WGe2 (tungsten digermanide) [I4/mmm], (001)-oriented surface, 8.2 Å film by PBEsol => mean NN distance 2.668 Å, height difference between the highest and lowest nuclei in the film 6.842 Å, shortest interatomic distance 2.655 Å
double perovskite Sr2CoReO6(100) surface, 5.6 Å film by PBE (remark: not the ground state) => mean NN distance 1.922 Å, height difference between the highest and lowest nuclei in the film 5.449 Å, shortest interatomic distance 1.760 Å